Computed values

| Formula | Symmetry | Method | Remark | Calculated smallest direct gap [eV] |
|---|---|---|---|---|
| MgHg2Te3 | I-4m2, No. 119 | PBEsol | doubtful: the gap is so narrow that the bands may be crossed or inverted | 0.116 |